First-principles data

amorphous InGaZnO4 cooled from the melt at 270 K/ps, 9 non-hydroxyl O atoms (those within 4 Å of the defect) at interstitial H (charge -1; as a hydroxyl; nearest metals Ga at 2.2 Å, In at 2.6 Å, In at 2.6 Å, Zn at 2.9 Å and In at 3.4 Å) | r2SCAN (remark: not checked against measurements; a learned potential made the glass; it may ionize in a larger cell; metals trap two of the electrons, and in HSE06 such forms are almost never as stable as charge +1; without the cell's charged background, about 0.2 eV higher per unit of positive charge) | mean initial-state ΔE_B(O 1s) relative to the same atoms with no defect -0.16 eV